Simulation summary

At the r2SCAN+rVV10 level, the band of the antisymmetric C-H stretch of CH2 bonded to C and Si (mixed with the antisymmetric C-H stretch of CH2 bonded to two C; one mode per cell) at the reacting site after the step O-H* + Si(nPr)(OMe)3 → O-Si(nPr)(OMe)2* + MeOH on α-cristobalite SiO2(101) with a single-silanol density of 4.9 nm⁻² (A_cell = 1.6 nm²) (remark: not checked against measurements; the product may have lower forms) shows an integrated IR absorption intensity per cell, polarised along the surface normal of 0.0 km/mol.
At the GGA-PBEsol level, the band of the bend of SiH bonded to three Si (8 modes per cell) at the reacting site after the step Si-H* + Hf(NEtMe)4 → Si-Hf(NEtMe)3* + HNEtMe on (111) face of silicon with one hydrogen atom chemisorbed on each outermost atom (A_cell = 1.2 nm²) (remark: not checked against measurements; the product may have lower forms) shows an integrated IR absorption intensity per cell, polarised along the surface normal of 0.1 km/mol.